First-principles data

Task: estimate the LAK on r2SCAN geometries result for a Zn atom (bonded to 4 O; 3.43 Å from the defect) at interstitial H (charge -1; as H on metal; nearest metals Ga at 1.5 Å, Zn at 2.7 Å, Ga at 2.8 Å, Ga at 3.0 Å and In at 3.0 Å) in a-InGaZnO$_4$ at a low density of 5.24 g/cm³ (remark: such values missed their lab check; a learned potential made the glass; usually not the lowest form at this charge).
Answer: zinc-67 quadrupolar coupling C_Q -25.0 MHz